Relaxed structures from a DFT study of Te on S's site in free-standing monolayer MoSSe (Janus 2H)

They can include metastable forms and reference structures, such as a clean host or a free molecule. Learned potentials proposed many of the starting structures, and made any amorphous part.

A slab (Mo36S35Se36Te), relaxed in rev-vdW-DF2:
108
Lattice="19.416 0 0 -9.708 16.8147 0 0 0 19" pbc="T T F"
Se 6.47 1.867 7.645
Se 9.708 1.867 7.635
Se 12.946 1.867 7.645
Se 8.089 4.67 7.635
Se 11.327 4.67 7.635
Se -3.234 7.472 7.645
Se 3.234 7.472 7.645
Se 6.471 7.472 7.635
Se 9.708 7.473 7.631
Se 12.945 7.472 7.635
Se -4.853 10.276 7.635
Se -1.617 10.274 7.639
Se 1.617 10.273 7.639
Se 4.853 10.276 7.635
Se 8.09 10.277 7.635
Se 11.326 10.277 7.635
Se -6.472 13.081 7.645
Se -3.237 13.08 7.639
Se 0 13.078 7.637
Se 3.237 13.08 7.639
Se 6.472 13.081 7.646
Se -1.62 15.881 7.639
Se 1.62 15.881 7.639
Se 3.227 1.868 7.689
Se 16.189 1.868 7.689
Se -1.613 4.663 7.689
Se 1.613 4.663 7.689
Se 4.85 4.668 7.651
Se 14.566 4.668 7.651
Se 0 7.463 7.659
Se 9.708 13.083 7.652
Se -8.095 15.889 7.689
Se -4.863 15.886 7.659
Se 4.863 15.886 7.659
Se 8.094 15.889 7.689
Se 0 1.868 7.802
Mo 9.708 -0.001 9.344
Mo 8.094 2.802 9.344
Mo 11.322 2.802 9.344
Mo 6.476 5.607 9.346
Mo 9.708 5.606 9.339
Mo 12.94 5.607 9.346
Mo -4.856 8.411 9.344
Mo 4.856 8.411 9.345
Mo 8.091 8.407 9.339
Mo 11.325 8.407 9.339
Mo -6.47 11.206 9.344
Mo -3.235 11.21 9.344
Mo 0 11.212 9.345
Mo 3.235 11.21 9.344
Mo 6.47 11.206 9.345
Mo 9.708 11.205 9.346
Mo -1.616 14.011 9.345
Mo 1.616 14.011 9.345
Mo 1.663 2.828 9.434
Mo 4.871 2.803 9.365
Mo 14.545 2.803 9.365
Mo 17.753 2.828 9.434
Mo -3.245 5.619 9.365
Mo 0 5.618 9.39
Mo 3.245 5.619 9.365
Mo -1.62 8.414 9.354
Mo 1.62 8.414 9.354
Mo -8.083 13.998 9.365
Mo -4.849 14.008 9.354
Mo 4.849 14.008 9.354
Mo 8.083 13.998 9.366
Mo -6.46 16.808 9.39
Mo -3.23 16.813 9.354
Mo 3.23 16.813 9.354
Mo 6.46 16.808 9.39
Mo 9.708 16.763 9.434
S 3.295 1.863 10.928
S 6.493 1.867 10.889
S 9.708 1.867 10.878
S 12.923 1.867 10.889
S 16.121 1.863 10.928
S -1.643 4.724 10.928
S 1.643 4.724 10.928
S 4.871 4.68 10.891
S 8.096 4.673 10.876
S 11.32 4.673 10.876
S 14.545 4.68 10.891
S -3.245 7.492 10.889
S 0 7.5 10.9
S 3.245 7.492 10.889
S 6.477 7.477 10.876
S 9.708 7.473 10.872
S 12.939 7.477 10.876
S -4.853 10.276 10.878
S -1.619 10.284 10.882
S 1.618 10.284 10.882
S 4.853 10.276 10.879
S 8.089 10.27 10.877
S 11.327 10.27 10.876
S -6.46 13.061 10.889
S -3.229 13.074 10.882
S 0 13.078 10.879
S 3.229 13.074 10.882
S 6.46 13.061 10.889
S 9.708 13.059 10.892
S -8.056 15.833 10.928
S 8.056 15.833 10.928
S -4.83 15.867 10.9
S -1.611 15.877 10.882
S 1.611 15.877 10.882
S 4.83 15.867 10.901
Te 0 1.868 11.369
